Simulation summary

| crystal | case | theory | remark | result |
|---|---|---|---|---|
| interstitial H near the interface of Si3N4 on the polar faces of GaN | 2.7 Å into the amorphous Si3N4 from interface 1, the Ga face, (0001), of GaN against Si3N4, bonded to 1 N at charge +2, bonded to 1 Si at charge -1 | r2SCAN meta-GGA | one site in one model; one charge is only metastable; the glass itself may hold the carrier; the defect moves or rebonds away from this site; the same calculation in HSE06 missed its lab check | thermodynamic charge-state transition energy (+2/+1) from the valence band top of GaN -0.56 eV |
| a Ga vacancy near the interface of SiO2 on GaN(1-100) | 6.3 Å into the GaN from interface 1, at a site bonded to 4 N | HSE06 hybrid DFT | one site in one model; a metastable level; the defect moves or rebonds away from this site; this method missed its lab check | thermodynamic charge-state transition energy (+3/+2) from the valence band top of GaN 0.91 eV; energy from the +3/+2 defect transition level up to the GaN CBM 2.30 eV; (+3/+2) charge transition level above the a-SiO2 VBM 1.80 eV; separation between the amorphous SiO2 conduction-band edge and the +3/+2 trap level, EC − Et 5.67 eV |